crystal & system & theory & remark & result & experiment \\
\hline
amorphous In-Ga-Zn-O (In:Ga:Zn = 2:1:2) & O atom (bonded to 2 Ga and 1 Zn at 1.87 to 2.05 Å), pristine structure from quench run 2 & r²SCAN & such values missed their lab check; a learned potential made the glass & C_Q (e²qQ/h) of ¹⁷O 4.40 MHz; electric-field-gradient (EFG) asymmetry η 0.28 & - \\
H-elimination step cyclo[C(CH$_2$CH$_3$)(O)CCHCHCHCH]* → cyclo[C(CH$_2$CH$_3$)(O)CCCHCHCH]* + H* on an Mo(321) slab & - & r2SCAN+rVV10//rev-vdW-DF2 & the same calculation in rev-vdW-DF2 missed its lab check & transition-state energy relative to the adsorbed reactant 0.78 eV & - \\
amorphous indium gallium oxide with an atomic In:Ga ratio of 1:5 & In atom (bonded to 5 O at 2.08 to 2.26 Å), pristine structure from quench run 1 & r²SCAN & such values missed their lab check, which had only other elements; a learned potential made the glass & ¹¹⁵In nuclear quadrupole coupling constant (C_Q) -302 MHz; electric-field-gradient (EFG) asymmetry η 0.71 & - \\
the aqueous cleavage of the Si-H bond of Si(GeH3)2(OH)-H (a cluster model of SiGe) by water & 3 further explicit waters, in pure water, an alternative to the lowest path found, direct path with no adduct & LC-ωPBE-D3(BJ)/SMD//B3LYP-D4 & this method missed its lab check & Gibbs energy of activation at 25 °C taken as the largest increase from the reactants or any preceding minimum 109.5 kJ mol⁻¹ & - \\
Al–CH$_3$ bond cleavage in adsorbed Al(CH$_3$), giving Al* + CH$_3$*, on Al/Co-terminated CoAl(110) & - & r2SCAN+rVV10//rev-vdW-DF2 & the same calculation in rev-vdW-DF2 missed its lab check; the slab's lower magnetic state isn't used & transition-state energy relative to the adsorbed reactant 1.38 eV & - \\
Ag5/Ti(0001) & most stable flat-lying geometry & PBEsol & the program warned about an electronic state; the slab's magnetism may be an artefact & shortest Ag-Ag distance in the cluster 2.92 Å; shortest bond length to surface Ti 2.71 Å; Σm_Hirshfeld over the cluster atoms (spin only) 0.0 μ_B; adhesion energy of the cluster to the support, without cluster relaxation energy (positive = attractive) 10.35 eV & - \\
Si(110), with one H on each top Si atom & aniline adsorbed, 1.25 nm² cell, gas at 10 Pa & transition-state theory on rev-vdW-DF2//r2SCAN+rVV10 & not checked against measurements & common logarithm of the fraction of sites occupied by the intact molecule at equilibrium at 250 °C, disregarding reactions -8.6 & - \\
MoSi2-type Zr$_2$Pd & - & PBEsol & - & lattice parameter a 3.308 Å; c-axis lattice parameter 10.644 Å & a = 3.306, c = 10.894 Å (MoSi2 type) \\
the gas-phase reaction SiF3I → SiF3 + I & - & ωB97M-V//PBE0-D3(BJ) & - & bond dissociation enthalpy (BDE) at 298 K 325.2 kJ mol⁻¹; Gibbs energy change on reaction at 298 K and 1 bar 285 kJ mol⁻¹; Gibbs energy change on reaction at 500 K and 1 bar 258 kJ mol⁻¹; Gibbs energy change on reaction at 700 K and 1 bar 231 kJ mol⁻¹ & - \\
Mo replacing Ni at the (110) twin boundary in NiSi with the MnP structure & 0.68 nm² per solute atom & PBEsol & not checked against measurements; the fracture surfaces are metastable & free-surface minus interface segregation energy per solute atom (Rice-Wang, negative = embrittling), with the most stable site on either fracture surface 0.03 eV & - \\
thermal ALD of Ni2Si on Ni-terminated δ-Ni2Si(100) (axes b < a < c) from NiCp(NO), then Si2H6 & doses: 10 Pa for 2 s then 100 Pa for 10 s, with 5 s purges & a mean-field microkinetic model on RPBE//rev-vdW-DF2 (worse than guessing on published processes) & this model missed its lab check; the precursor already loosens a ligand as it lands; the model has no sink for the precursor's carbon, so any that stays limits growth; saturation is unsure, as dense layers rebuild the surface; no growth of Ni2Si, with solid C favoured; that may be false, as this functional puts deposition too far uphill & net areal density of Ni atoms added per cycle at 300 °C 0.00 atoms/nm²; net areal density of Si atoms added per cycle at 300 °C 0.00 atoms/nm² & - \\
clean In$_2$O$_3$(111) slab with the bixbyite structure & reaction In* + 3 iPrOH(g) → In vacancy holding 3 H + In(OiPr)3(g) at a top In atom (originally bonded to 5 O), 1.78 nm² surface cell & ωB97M-V//r2SCAN+rVV10 & r2SCAN+rVV10 missed its lab check on which materials etch & net reaction energy per atom removed 1.42 eV & - \\
clean Rh(111) surface & surface Rh atom (bonded to 9 Rh, and to N of the adsorbate; 0.1 Å above the adsorbate-free surface's top heavy atom) beside intact adsorbed pyridine, adsorbed at an areal density of 1.01/nm² & PBEsol ΔSCF on r2SCAN+rVV10 geometries & its lab check passed, but had no case like this & E$_B$(Rh 3d5/2) (E$_F$ = 0, calibrated to one experimental line) 306.98 eV; E$_B$(Rh 3d5/2) − E$_B$(substrate Rh 3d5/2) -0.24 eV & - \\
surface-fluorinated monoclinic HfO$_2$($\bar{1}$11) (F coverage: 18.3 atoms/nm²) & reaction Hf(hfac)3* + F* → Hf vacancy + HfF(hfac)3(g) at a top Hf atom (originally bonded to already come out onto the surface, 6.3 Å from its site, and has 6 F), surface: rebuilt, cell area: 1.31 nm² & rev-vdW-DF2//r2SCAN+rVV10 & not checked against measurements; crowded by its periodic images; the surface has many rebuilt forms, and lower ones may exist; the surface is metastable, as it has a lower form & E$_{des}$(etch product) 2.28 eV & - \\
low-density amorphous InGaZnO$_4$ (5.53 g/cm³) & O atom (neighbours Zn at 2.00 Å (which has 4 O), Zn at 2.15 Å (3 O), In at 2.15 Å (5 O), In at 2.25 Å (5 O); 2.05 Å from the defect) at an O vacancy holding one H (charge -1; as H on metal; the missing O was bonded to 2 In and 1 Zn; nearest metals In at 2.0 Å, In at 2.1 Å, Zn at 2.7 Å, Zn at 3.5 Å and In at 3.6 Å) & LAK ΔSCF on r2SCAN geometries & not checked against measurements; a learned potential made the glass; it may ionize in a larger cell; metals trap two of the electrons, and in HSE06 such forms are almost never as stable as charge +1; without the cell's charged background, about 0.2 eV higher per unit of positive charge & O 1s XPS binding energy shift vs. the mean over O atoms in the defect-free film -1.02 eV & - \\
pair of neutral V and Ge atoms in vacuum & lowest-energy electronic solution found, vs. two non-interacting atoms & scalar-relativistic r2SCAN & not checked against measurements; r2SCAN's free V atom has a configuration that isn't the lowest in CCSD(T) & interaction energy ΔE$_{int}$ at 1.5 Å 9.064 eV; interaction energy ΔE$_{int}$ at 1.6 Å 4.895 eV; interaction energy ΔE$_{int}$ at 1.8 Å 0.458 eV; interaction energy ΔE$_{int}$ at 2 Å -1.261 eV; interaction energy ΔE$_{int}$ at 2.2 Å -1.827 eV & - \\